Rb2CdF4 (I4/mmm): calculated and measured properties

Lattice constant a. Measurements give 4.414 Å (K2NiF4 type). Calculations give 4.447 Å with DFT-HSE06 and 4.41 Å with DFT-r2SCAN.

Lattice constant c. In the lab it is 13.98 Å (K2NiF4 type). Calculations give 13.9 Å with DFT-r2SCAN and 14 Å with DFT-HSE06.